Formula	Symmetry	Case	Method	Remark	Result
InSc3O6	Cm	+3.6% biaxial strain in the (010) plane, other dimensions held	GGA-PBEsol	-	harmonic average of the effective mass of holes over crystal directions 3.284 m₀; elastic strain energy 32.52 meV atom⁻¹; average in-plane stress (tensile positive) 10.97 GPa
ordered Cd₀.₅Zn₀.₅Te	P3m1	-	GGA-PBE	-	calculated bandgap energy 0.85 eV
BiMnS₃	C2/m	-	LDA	-	maximum local spin moment 2.425 μB
CaFCl	P6₃/mmc	+1.5% [1-100] uniaxial strain	PBE+D3	-	calculated bandgap energy 5.54 eV
FeMoPPb	Pm	-	vdW-DF-C09	-	enthalpy of formation 0.05 eV per atom
YScInN3	P3m1	-	GGA-PBE	-	elastic stiffness coefficient c33 325.9 GPa; elastic stiffness coefficient c44 79.12 GPa; Poisson's ratio (Voigt–Reuss–Hill average) 0.262; speed of sound (longitudinal, polycrystalline) 6.957 km s⁻¹; isotropic aggregate VS 3.950 km s⁻¹; θD from elastic constants 554.8 K
Au₃SbS₃	R3c	-	PET-OMat-S+D3(BJ) (machine-learned potential)	-	volume per atom 21.4 A^3/atom
BaEuSi₄As₄	P4₂mc	-	PBE+U	-	net magnetic moment μ 0.00 μB per atom
Al₃AsSb₂	Imm2	(001) plane strained biaxially by -1%	GGA-PBE	without LO-TO splitting	top zone-centre optical mode 337 cm-1
zirconium disulphide	-	sheet	HSE	-	calculated smallest direct gap 2.630 eV
elemental tantalum	Im-3m	-	PBEsol+SOC	-	N(E) within ~0.2 eV of EF 1.409 states/eV per atom; mean magnitude of the group velocity on the Fermi surface 5.740 10⁵ m/s
CsTlSn2Cl6	P4/mmm	-	PET-OMat-S (machine-learned potential)	-	lowest q = 0 optical phonon frequency ν_opt (minus sign if imaginary) -38.22 cm-1